Computed values

We ran HSEsol on a monoclinic Cd3O2S(010) slab in Cc (slab thickness = 11.3 Å) and found that its electron affinity is 5.02 eV.

We ran PBEsol on an orthorhombic InGaAs2(010) slab in Pmc2_1 (slab thickness = 7.2 Å) and found that its electron affinity is 3.93 eV.

When a monoclinic HfV2O6(110) slab in C2/m (slab thickness = 6.5 Å) is calculated with HSE06, the electron affinity is 4.01 eV.

We ran r2SCAN on a monoclinic HfVO4(010) slab in P2_1/c (slab thickness = 7.7 Å) and found that its electron affinity is 5.14 eV.

When a trigonal SrAg2S2(0001) slab in P-3m1 (slab thickness = 6.9 Å) is calculated with PBEsol, the electron affinity is 3.64 eV.

We ran LDA on a tetragonal PbB2Se4(100) slab in I422 (slab thickness = 3.7 Å) and found that its electron affinity is 4.73 eV.

We ran r2SCAN on a scheelite-type scandium orthovanadate(101) slab in I4_1/a (slab thickness = 4.4 Å) and found that its electron affinity is 4.03 eV.

We ran LDA on a (110)-oriented surface of vacancy-ordered double perovskite rubidium hexabromopalladate(IV) (slab thickness = 14.6 Å) and found that its electron affinity is 5.91 eV.

When an orthorhombic InGa2As2Sb(100) slab in Imm2 (slab thickness = 8.4 Å) is calculated with HSE06, the electron affinity is 3.63 eV.

We ran r²SCAN+D3(BJ)-ATM on the (110) surface of Al2NP in Pmc21 (6.0 Å film) and found that its electron affinity is 3.18 eV.

When an ultrathin sheet of Ga2SeS is calculated with HSE06, the electron affinity is 3.56 eV.

When an ultrathin sheet of monoclinic HfTiSnS6 in Cm (1-layer slab) is calculated with HSE06+D3(BJ), the electron affinity is 5.45 eV.